First-principles data

DFT-PBE predicts that Ba2CuAlS4 [Fddd] has a formation enthalpy of -1.5 eV atom⁻¹.